With PET-OMat-S (machine-learned potential), we obtain for a neutral In-on-Al antisite (site 4 of 4) in In2Al4PSb5 (space group P1) (24-atom cell, from the pure elements) a formation enthalpy of 0.27 eV.
With PBEsol, we obtain for LaBiO4 (space group C2/c) an absorption edge at α = 10 μm⁻¹ of 2.022 eV, a spectral reflectance at 589 nm of 22.05 %, a n at 589 nm of 2.663, an extinction coefficient k at 589 nm of 0.498, a n at 193 nm of 2.366 and an extinction coefficient k at 193 nm of 1.263.